FeWSn2 (space group P21), +1.6% biaxial strain in the (010) plane by PBEsol => density of states within about 0.2 eV of the Fermi level 0.791 states/eV per atom, spin polarisation near the Fermi level -51.37 %, largest spin moment on one atom 2.142 μB, energy relative to the unstrained cell 6.478 meV/atom, mean in-plane stress, positive in tension 3.373 GPa
RuAl (space group P-6m2), on the lattice of RuIr by LDA => density of states within about 0.2 eV of the Fermi level 0.790 states/eV per atom
YGaTe2H2 (space group Pmm2, no. 25) by PBEsol => density of states within about 0.2 eV of the Fermi level 0.199 states/eV per atom
Zr2CIn MAX phase by PBEsol => density of states within about 0.2 eV of the Fermi level 0.282 states/eV per atom, shear modulus (Hill average) 89.08 GPa, Young's modulus (Hill average) 217.2 GPa, elastic constant C11 265.9 GPa, elastic constant C12 68.90 GPa, elastic constant C13 65.21 GPa
CsCl-type AuLi (space group Pm-3m, no. 221) by optB86b-vdW => density of states within about 0.2 eV of the Fermi level 0.240 states/eV per atom
WRuO4 (space group Cmmm, no. 65), -2.4% equibiaxial strain in (001) by PBE => density of states within about 0.2 eV of the Fermi level 0.618 states/eV per atom, energy relative to the unstrained cell 14.63 meV/atom, mean in-plane stress, positive in tension -8.058 GPa
TaCoAgZn (space group P4mm), at 8 GPa by WC => density of states within about 0.2 eV of the Fermi level 0.796 states/eV per atom
La2MoN2O2 (space group P-6m2, no. 187) by RPBE => density of states within about 0.2 eV of the Fermi level 0.211 states/eV per atom
TiTaNbMo3 (space group Cmm2) by PBEsol => density of states within about 0.2 eV of the Fermi level 0.968 states/eV per atom
NiTi (space group P21/m, no. 11), -4.5% equibiaxial strain in (010) by rev-vdW-DF2 => density of states within about 0.2 eV of the Fermi level 0.795 states/eV per atom, mean Fermi velocity 1.902 10⁵ m/s, energy relative to the unstrained cell 34.45 meV/atom, mean in-plane stress, positive in tension -9.598 GPa
NbWAl6 (space group P4/mmm, no. 123), under 4 GPa by PBEsol => density of states within about 0.2 eV of the Fermi level 0.439 states/eV per atom
YS (space group Fm-3m, no. 225), in the LaS lattice by WC => density of states within about 0.2 eV of the Fermi level 0.569 states/eV per atom, mean Fermi velocity 7.211 10⁵ m/s
Sn9Si (space group R3m) by r2SCAN+rVV10 (remark: doubtful) => density of states within about 0.2 eV of the Fermi level 0.042 states/eV per atom
LaAu2Si2 (space group I4/mmm, no. 139), ε_biax = -1.5% in the (001) plane, all other strains zero by MS2 => density of states within about 0.2 eV of the Fermi level 0.253 states/eV per atom
PtNiSi2 (space group P4mm), +1% uniaxial strain along [100] by r2SCAN => density of states within about 0.2 eV of the Fermi level 0.246 states/eV per atom, mean Fermi velocity 5.847 10⁵ m/s, energy relative to the unstrained cell 0.425 meV/atom, uniaxial stress, positive in tension 1.015 GPa
HfTaO4 (space group R-3m, no. 166) by PBEsol => density of states within about 0.2 eV of the Fermi level 0.869 states/eV per atom